First-principles data

[Meep, on r²SCAN] Tm4NiAl intermetallic (F-43m): polarization extinction ratio (PER) of the wire grid at 365 nm = 24.5 dB, optical transmission through the wire-grid polarizer (WGP) at 365 nm = 67 %
[Meep, on PBEsol] La7Ni3 intermetallic (P6_3mc), gap: HSE06, wavelength: 365, period: 100, width: 30, height: 150: polarization extinction ratio (PER) of the wire grid at 365 nm = 27.4 dB, optical transmission through the wire-grid polarizer (WGP) at 365 nm = 69 %
[Meep, on r²SCAN] Th2Se3 (Pnma): polarization extinction ratio (PER) of the wire grid at 365 nm = 15.3 dB, optical transmission through the wire-grid polarizer (WGP) at 365 nm = 75 %
[Meep, on r²SCAN] LuNiO3 (Pnma), gap: own, wavelength: 365, period: 100, width: 30, height: 150: polarization extinction ratio (PER) of the wire grid at 365 nm = 7.8 dB, optical transmission through the wire-grid polarizer (WGP) at 365 nm = 67 %